Calculated properties

Compound  Space group  System  Theory  Remark  Result
cubic cesium germanium trichloride  I4̄3m  -  r2SCAN+rVV10  -  bulk elastic modulus 15 GPa
tetragonal AgBS₂  I4̄2d  -  DFT-r2SCAN  -  bulk elastic modulus 99 GPa
orthorhombic LaAcO₂Te  Pmmn  -  Meep, on r2SCAN+rVV10 with the gap of HSE06  -  efficiency of one zone of a flat lens at a wavelength of 532 nm 66 %
cubic K₈TaMo₇O₂₄  Pm3̄m  -  DFT-r2SCAN  -  net spin moment 0.0 μ_B/atom
rhombohedral ZnW₆O₁₂  R3̄  -  r2SCANh  -  calculated minimum direct band gap 2.07 eV; calculated Eg^SOC 2.05 eV; mass per unit volume 9.99 g cm⁻³
rhombohedral Ni₃Ga₃Al  R3m  -  DFT-r2SCAN  -  Fermi velocity (RMS average) 6.18 10⁵ m/s; plasma energy along the a direction 6.24 eV; ωp (E ∥ b) 6.24 eV; ωp (E ∥ c) 5.34 eV
Ti4ON4  I4/m  (001) surface  DFT-PBEsol  -  E_vac − EF 3.6 eV
rhombohedral ScHO  R3̄m  -  DFT-HSE06  -  highest principal lattice thermal conductivity at 300 K from the Peierls–Boltzmann equation with the HSE06 hybrid functional 8.52 W/m·K
(001)-oriented monoclinic BaSc₃Te₆ surface  C2/m  -  DFT-r2SCAN  -  specific surface energy 0.3 J m-2
Sc2Ti5Ge2N10  P2/m  -  r2SCAN+rVV10  -  mass per unit volume 5.16 g cm⁻³; E_compound − E_competing phases 30 meV per atom; E_coh 6.27 eV/atom; density of states at the Fermi level 0.25 per eV per atom
rhombohedral PbBiAuS₃  R3m  -  rev-vdW-DF2  -  mass per unit volume 7.00 g cm⁻³; E_compound − E_competing phases 57 meV per atom
Ta6Nb2O13F11  C2/m  -  DFT-PBEsol  -  net spin moment 0.0 μ_B/atom
orthorhombic NdBi₂  Cmce  -  r2SCAN+rVV10  -  ΔHf -0.8 eV/atom
orthorhombic NdCrB₄  Pbam  -  DFT-PBEsol  4f moments left out  net spin moment 0.0 μ_B/atom
rhombohedral NaInS₂  R3̄m  -  DFT-r2SCAN  -  ion-clamped dielectric constant 5.34; lowest optical phonon frequency 124 cm^-1; highest Γ-point phonon frequency including LO–TO splitting 316 cm^-1; maximum principal refractive index n_max 2.41; average transverse effective charge of indium 3.24 e
rhombohedral CdGa₄ON₄  R3m  -  DFT-r2SCAN  -  atomic volume 12 Å3/atom